First-principles data

formula, space group, system, theory, result
ordered SrZr0.5Ti0.5O3, #25, -, PBEsol, volume 13 Å³/atom
Hg2TeSe, P3m1, 1 + 1 superlattice, Stillinger-Weber (force field), volume 31 Å³/atom
bismuth selenide (Bi2Se3), -, "2D form, 2L, parallel orientation, Se eclipsing Se", PBE+D3(BJ), calculated band gap 0.7 eV
indium monotelluride (InTe), -, "2D form, bilayer, one layer rotated by 180°, Te directly above Te", HSE06, calculated smallest direct gap 1.899 eV